Within DFT (PBE), the palladium cobalt nickel oxide Pd₂CoNiO₄ in C2/m, no. 12 is found to have a magnetization M of 0.1 μB/atom.